Simulation summary

MACE-MPA-0 (machine-learned potential) run on SiSn [F-43m] finished: volume = 27.3 Å³/atom
r2SCAN meta-GGA run on intermetallic CuRuAl₂ [#123], 1/1 SL finished: volume = 13.1 Å³/atom